crystal & symmetry & system & theory & electron affinity χ [eV] \\
\hline
trigonal Sr3HfTi2O9 & P-3m1 & (01-11) slab, outermost layer Sr3O3, subsurface HfTi2O6, from the bulk band edges & r2SCAN meta-GGA & 1.41 \\
monoclinic Cu2B2SeS3 & C2 & (20-1) slab, outermost layer S, subsurface B, from the bulk band edges & HSE06 hybrid DFT & 3.52 \\